| Crystal | Space group | Case | Functional | Remark | ħω_p of the lowest plasmon (most conductive polarisation or polarisation average) [eV] |
|---|---|---|---|---|---|
| GeNbTe6 | C2/m | - | r2SCAN+rVV10, for the best-conducting or the mean polarisation | above a zero of ε1 at 1.50 eV that is too damped to count | 17.67 |
| La3RhSn | Pnma | wavelength: 633, thickness: 10 | r2SCAN, for the best-conducting or the mean polarisation | above a zero of ε1 at 0.88 eV that is too damped to count | 11.30 |
| Ta5Mo4Fe | P4/mmm | - | r2SCAN, for the best-conducting or the mean polarisation | above a zero of ε1 at 2.19 eV that is too damped to count | 23.36 |
| Cu3SbTe4 | #12 | - | r2SCAN+rVV10, for the best-conducting or the mean polarisation | - | 16.65 |
| Ti3SnN | Pm-3m | - | r2SCAN, for the best-conducting or the mean polarisation | above a zero of ε1 at 0.75 eV that is too damped to count | 16.79 |
| ordered VW0.5Mo0.5 | #216 | - | r2SCAN, for the best-conducting or the mean polarisation | above a zero of ε1 at 1.97 eV that is too damped to count | 10.94 |
| FeRh4Si2 | #166 | - | r2SCAN, for the best-conducting or the mean polarisation | above a zero of ε1 at 0.58 eV that is too damped to count | 20.59 |
| NiSbO4 | #65 | - | r2SCAN, for the best-conducting or the mean polarisation | - | 1.69 |